Within PBEsol, FeCoB (Ima2) is found to have a ΔH_mix relative to Fe2B (I4/mcm) and Co2B (I4/mcm) of -10.57 meV per atom, a ν_H of 0.288, a longitudinal acoustic velocity (polycrystalline average) of 7.527 km s⁻¹, a polycrystalline shear wave velocity of 4.108 km s⁻¹ and a Debye temperature from elastic wave velocities of 667.1 K.